Simulation summary

Sr2LaF7 in Imm2, No. 44 was studied in r2SCAN meta-GGA, where its ΔEf equals -4.28 eV/atom.

Within r2SCAN+rVV10, LaBN2 in Cmc2_1, No. 36 is found to have a ΔEf of -1.56 eV/atom.

DyMnSi in Pnma, No. 62 (spin polarization neglected) was studied in r2SCAN meta-GGA, where its ΔEf equals -0.27 eV/atom.

YNi4Sn2 in P42/mnm was studied in r2SCAN meta-GGA, where its ΔEf equals -0.27 eV/atom.

YAgSn2 in P4/mmm, No. 123 was studied in r2SCAN meta-GGA, where its ΔEf equals -0.43 eV/atom.

CsAcTe2 in Fm-3m, No. 225 was studied in r2SCAN+rVV10, where its ΔEf equals -1.52 eV/atom.

RhBe3 in Pm-3m, No. 221 (spin polarization neglected) was studied in DFT (PBE), where its ΔEf equals -0.39 eV/atom.

BaLa2Rh3Si3 in Pmmn, No. 59 was studied in r2SCAN+rVV10, where its ΔEf equals -0.91 eV/atom.